crystal & space group & method & result \\
\hline
Gd3Ni6In2 & Im-3m & r²SCAN & ρ 9.15 g/cm³; decomposition energy (negative if stable) 74 meV atom⁻¹; cohesive energy 4.42 eV atom⁻¹; total density of states (TDOS) at EF 0.44 per eV per atom \\
BiCuTe₂ & Pnma, #62 & r²SCAN & ρ 7.20 g/cm³; decomposition energy (negative if stable) 42 meV atom⁻¹; cohesive energy 2.83 eV atom⁻¹ \\